Calculated properties

When RbCdSbBr3Cl3 (P1) is calculated with optB88-vdW (remark: doubtful: it includes the strain energy of another functional's geometry), the ΔH_mix relative to RbCdSbCl6 (P312) and RbCdSbBr6 (P312) is -2.463 meV per atom.